Crystal  Space group  Theory  Result
SmMnSi  P4/nmm, no. 129  r²SCAN+rVV10  density 6.43 g/cm³; energy above competing phases 24 meV/atom; states at Fermi level 1.02 per eV per atom
GaZr₄Se₈  R-3m, no. 166  r²SCAN+rVV10  net magnetic moment 0.00 μB/atom